{"compound": "elementary step SiF₂* → SiF* + F* on O-covered Mo(110) with 10.7 preadsorbed O atoms per nm²", "system": "surface cell area 1.12 nm²", "method": "optB88-vdW//rev-vdW-DF2", "remark": "the same calculation in rev-vdW-DF2 missed its lab check on clean surfaces' barriers; the layer has a lower arrangement that the search missed; the layer rearranges into a higher form than its reference, and a lower one may exist", "reverse activation barrier from the separately adsorbed products [eV]": 1.09, "transition-state energy relative to that on the clean surface, both referenced to the gas phase [eV]": 1.18}